Computed values

compound	symmetry	functional	remark	lowest zone-center optical phonon frequency (negative if imaginary) [cm-1]
LiLu2NbO6	R3	HSE03+SOC	-	110.1
Ag4Al3	Immm	EAM (force field)	doubtful: it relaxed to a cell whose proportions differ from the given one's by over 8%	38.58